First-principles data

According to PBEsol, the (10-11) surface of cobalt antimonate (P-31m) (slab thickness = 9.4 Å) (remark: not the ground state) has a largest atomic spin magnetic moment of 2.625 Bohr magnetons. According to HSE06, HoOH (F-43m) has a largest atomic spin magnetic moment of 3.927 Bohr magnetons. At the HSE06 level, the (110) surface of Fe5O8 (C2/m) (slab thickness = 4.8 Å) shows a largest atomic spin magnetic moment of 4.109 Bohr magnetons. At the r²SCAN level, the (11-20) surface of InZnVF6 (P312) (slab thickness = 8.0 Å) shows a largest atomic spin magnetic moment of 1.635 Bohr magnetons. At the r²SCAN level, CrMnSb2O8 (Cmmm) (remark: not the ground state) shows a largest atomic spin magnetic moment of 3.485 Bohr magnetons. At the r²SCAN level, the neutral As vacancy in AgGeAsO5 (C2/c) (32 atoms/cell) shows a largest atomic spin magnetic moment of 0.511 Bohr magnetons. According to HSE06, substitutional Cu on the Co site (8-fold site) in FeCo3Al2 (P4/mmm) (1 out of 12) has a largest atomic spin magnetic moment of 3.254 Bohr magnetons. At the HISS level, the (100) surface of YFeF6 (C2/m) (slab thickness = 10.5 Å) shows a largest atomic spin magnetic moment of 4.317 Bohr magnetons.